First-principles data

Q: What does r2SCAN+rVV10 give for the reaction Ti-O + H2 → Ti-H + H-O of one molecule with one Ti-O bond in SrTiO3 with an amorphous structure (at one 1.74 Å bond picked as typical, with the attacked Ti bonded to 5 O, and the leaving O to 1 Ti and 3 Sr at angles of 111°, 127° and 142° to the bond, with the molecule beside it, before it reacts) (remark: a learned potential made the glass; other bonds change too)?
A: The leaving-group distance d(Ti–O_lg) at the attacked Ti is 1.75 Å, the Ti(attacked)–H(attacking, from the molecule) distance is 3.14 Å, the interatomic distance between the reacting molecule's attacking H and the migrating H is 0.76 Å and the O(leaving)–H(transferred) distance is 2.17 Å.